Computed values

crystal & space group & case & functional & remark & result & measured \\
\hline
CdSnS2 & P4/mmm & Ga substituting for Sn, 1 in 8 & r²SCAN+rVV10 & - & N(E) within ~0.4 eV of E$_F$ 0.162 states/eV per atom & - \\
CuSe$_2$Cl & P2$_1$/c, No. 14 & 2D slab, layer count 2 & HSE06+D3(BJ) & - & E$_{vac}$ − E$_{CBM}$ 4.8 eV & - \\
HfNbPtS6 & P3m1 & neutral Li interstitial, 36-atom cell, from the pure elements & HSE06+D3(BJ) & doubtful: it includes the strain energy of another functional's geometry & formation energy E$_f$ -2.2 eV & - \\
Ti$_5$In$_3$ intermetallic & P6$_3$/mcm, No. 193 & point defect Cd$_{\mathrm{In}}$, site fraction 1/12 & r2SCAN & - & substitution energy 1.0 eV & - \\
In2Ga3P2Sb3 & Cm & Cd substituting for In (next to 2 P and 2 Sb), 1 in 6 & HSE06 & - & calculated largest E$_g$ near the Fermi energy 0.498 eV; calculated energy of the lowest unoccupied state relative to the highest occupied state 0.000 eV & - \\
CaY3Si8 & P-4m2 & neutral Y vacancy (site 2 of 2), 48-atom cell & HSE06 & - & N(E) within ~0.4 eV of E$_F$ 0.291 states/eV per atom & - \\
Sn$_2$Ge$_4$SeTe$_5$ & P3m1, No. 156 & point defect Ag$_{\mathrm{Sn}}$ (3-fold site), site fraction 1/6 & WC & doubtful: it includes the strain energy of another functional's geometry & substitution energy 0.8 eV & - \\
inverse perovskite La$_3$InO & - & point defect V$_{\mathrm{La}}^{×}$, cell size N$_{atoms}$ = 40 & r2SCAN & - & N(E) within ~0.4 eV of E$_F$ 0.632 states/eV per atom & - \\
RuRhZnSn intermetallic & F-43m, No. 216 & (110) surface plane, t$_{film}$ = 8.7 Å & SOGGA & doubtful: it includes the strain energy of another functional's geometry & surface energy per unit area 2.0 J/m^2 & - \\
ScPtAl intermetallic & Pnma, No. 62 & (001) surface plane, t$_{film}$ = 11.3 Å & PBEsol & - & surface energy per unit area 1.8 J/m^2 & - \\
VRh & P4/mmm & (101) surface, 8.7 Å film & WC & doubtful: it includes the strain energy of another functional's geometry & surface energy per unit area 2.6 J/m^2 & - \\
V3C & Pmmn & - & LDA & - & calculated band gap 0.0 eV & - \\
SnSSe & Pm, No. 6 & - & r²SCAN+D3(BJ) & - & lattice parameter along the a axis 6.477 angstrom; unit cell dimension b 3.745 angstrom; c lattice constant 12.19 angstrom; conventional unit cell angle β 90.29 deg & - \\
D022 vanadium trialuminide & - & point defect Ir$_{\mathrm{V}}$, site fraction 1/9 & PBEsol & - & N(E) within ~0.4 eV of E$_F$ 0.342 states/eV per atom & - \\
Hf2TiS5Se & Cm & sheet, 2 layers & HISS & - & calculated minimum vertical band gap 1.701 eV & - \\
D1a WNi$_4$ & - & - & PBEsol+DMFT & - & largest local d moment surviving at long times in the paramagnet 0.094 μB; largest instantaneous d-electron local moment 1.043 μB; quasiparticle mass renormalization 1.377 & - \\
niobium selenide (Nb$_5$Se$_4$) & I4/m, No. 87 & point defect Cl$_{\mathrm{Se}}$, site fraction 1/12 & PBEsol & - & N(E) within ~0.4 eV of E$_F$ 0.548 states/eV per atom & - \\
Ir4Rh & R-3m & - & vdW-DF-C09 & - & calculated band gap 0.0 eV & - \\
Mn$_3$FeNi$_{12}$ intermetallic & Cmmm, No. 65 & point defect H$_{\mathrm{i}}^{×}$, cell size N$_{atoms}$ = 32 & LDA & - & N(E) within ~0.4 eV of E$_F$ 0.913 states/eV per atom; spin polarisation near the Fermi level -11.17 %; total magnetic moment per cell 39.62 μB; maximum atom-resolved spin moment 3.460 μB & - \\
Hg2Zn3S4Se & Cm & (010) surface, 5.9 Å film & r²SCAN+D4 & - & ionization energy 6.0 eV & - \\
ZrIr2 & I41/amd & (001) surface, 18.5 Å film & HSE06 & - & N(E) within ~0.2 eV of E$_F$ 0.536 states/eV per atom & - \\
Ta2VO6 & C2/m & - & HSE06 & - & lattice parameter along the a axis 9.880 angstrom; unit cell dimension b 3.745 angstrom; c lattice constant 6.824 angstrom & - \\
NpSb (neptunium antimonide) & Fm-3m, No. 225 & - & LDA & - & net magnetization 2.0 μ_B/atom & - \\
strontium platinum silicide (SrPt$_3$Si$_2$) & P6/mmm, No. 191 & point defect Sb$_{\mathrm{Si}}$, x_Sb = 16.7% & r2SCAN & - & lattice parameter along the a axis 5.825 angstrom; c lattice constant 3.780 angstrom; average bond length at the dopant site (6 nearest neighbors) 2.743 angstrom; change in average atomic volume 5.611 % & - \\
Ca$_2$CuO$_3$ (dicalcium cuprate) & Immm, No. 71 & - & r2SCAN & - & N(E) within ~0.2 eV of E$_F$ 0.115 states/eV per atom & - \\
YAu$_2$In intermetallic & P6$_3$/mmc, No. 194 & - & PBEsol & - & formation energy per atom -0.7 eV atom⁻¹ & - \\
stannite copper cadmium tin selenide & - & point defect Ni$_{\mathrm{Cu}}$, site fraction 1/8 & HSE06 & - & calculated largest E$_g$ near the Fermi energy 0.412 eV; calculated energy of the lowest unoccupied state relative to the highest occupied state 0.412 eV; total magnetic moment per cell 1 μB; maximum atom-resolved spin moment 0.947 μB & undoped Cu2CdSnSe4 (tetragonal, I-42m): band gap = 0.96 eV \\
Sn3Ge7 & Imm2 & neutral Ge vacancy (site 3 of 7), 30-atom cell & r2SCAN & - & mean radial displacement of the defect's first coordination shell (positive outward) -0.242 angstrom; largest displacement of a host atom 0.431 angstrom & - \\
beryllium cadmium zinc sulfide (BeCdZn$_2$S$_4$) & Cm, No. 8 & point defect P$_{\mathrm{S}}$ (site 1 of 8), site fraction 1/16 & TM & doubtful: the moment doesn't fit the electron count, so bands are partly filled on this k-mesh & total magnetic moment per cell 0.788 μB; maximum atom-resolved spin moment 0.198 μB & - \\
AuAg$_4$In intermetallic & Cmmm, No. 65 & - & PBEsol & - & volume 17 Å^3/atom & - \\
barium gallium silicide (Ba$_3$Ga$_4$Si$_2$) & C2/m, No. 12 & (110) surface plane, t$_{film}$ = 4.0 Å & r2SCAN & doubtful: the average over energy may be far from the value at the Fermi level itself, and can even change the other way & N(E) within ~0.2 eV of E$_F$ 0.592 states/eV per atom & - \\
titanium manganese oxide (TiMn$_2$O$_6$) & P-31m, No. 162 & - & r2SCAN & not the ground state & formation energy per atom -2.4 eV atom⁻¹ & - \\